Er2Co7B3 [P6/mmm, hexagonal] by r²SCAN -> percent spin polarization at the Fermi level excluding 4f moments -42